Calculations on the NaCaP (110) surface (space group F$\bar{4}$3m, no. 216) (t$_{film}$ = 14.2 Å) with HSE06 yield a mean distance to the nearest neighbour of 2.873 Å, a distance between the film's outermost nuclei of 12.28 Å and a shortest distance between two atoms of 2.796 Å.
Calculations on the (10-10) surface of TbPdIn (space group P-62m) (6.6 Å film) with PBEsol yield a mean distance to the nearest neighbour of 2.801 Å, a distance between the film's outermost nuclei of 5.035 Å and a shortest distance between two atoms of 2.720 Å.
With PBEsol, we obtain for a thin film exposing the (10$\bar{1}$1) face of Au$_{4}$InGa$_{2}$ (roughly 11 angstroms thick, using the ordered phase's crystallographic axes, outermost gallium atoms replaced by silicon) a mean distance to the nearest neighbour of 2.565 Å, a height between the outermost atoms of 8.949 Å and a distance from a replaced site to the nearest atom of the rest of the film of 2.424 Å.
With r2SCAN, we obtain for the Nb$_{4}$W$_{3}$Mo$_{2}$ (10$\bar{1}$0) surface (space group P$\bar{3}$m1, no. 164) (t$_{film}$ = 7.8 Å) a mean distance to the nearest neighbour of 2.629 Å, a distance between the film's outermost nuclei of 6.314 Å and a shortest distance between two atoms of 2.509 Å.
Calculations on the CsCl-type GdCu (110) surface (t$_{film}$ = 14.6 Å) with PBEsol yield a mean distance to the nearest neighbour of 2.839 Å, a distance between the film's outermost nuclei of 12.39 Å and a shortest distance between two atoms of 2.791 Å.
With r2SCAN, we obtain for the TaNbN (010) surface (space group P2$_{1}$/m, no. 11) (t$_{film}$ = 4.6 Å) a mean distance to the nearest neighbour of 2.061 Å, a distance between the film's outermost nuclei of 2.983 Å and a shortest distance between two atoms of 1.993 Å.
Calculations on the Sc$_{3}$Ag$_{2}$Ga$_{4}$ (001) surface (space group C2/m, no. 12) (t$_{film}$ = 21.8 Å) with r2SCAN yield a mean distance to the nearest neighbour of 2.673 Å, a distance between the film's outermost nuclei of 20.18 Å and a shortest distance between two atoms of 2.524 Å.
With r2SCAN, we obtain for the BaRuRhP$_{2}$ (100) surface (space group I$\bar{4}$m2, no. 119) (t$_{film}$ = 4.0 Å) a mean distance to the nearest neighbour of 2.452 Å, a distance between the film's outermost nuclei of 3.116 Å and a shortest distance between two atoms of 2.237 Å.